DFT results

| formula | system | method | remark | log10 of the frequency factor in s⁻¹ at 900 °C, zero-point term included |
|---|---|---|---|---|
| amorphous SiCN:H with a hydrogen content of 39 at.% (simulation cell Si36N22C28H54) | reaction Si-H + H2S → Si-SH + H2 of one molecule with one Si-H bond, at one 1.49 Å bond picked as typical, with the attacked Si bonded to H at 1.49, N at 1.74, N at 1.75 and C at 1.88 Å, and the leaving H to 1 Si | transition-state theory on r²SCAN+rVV10 | not checked against measurements; the glass is a bond-switching model; no tunnelling or back reaction | 13.5 |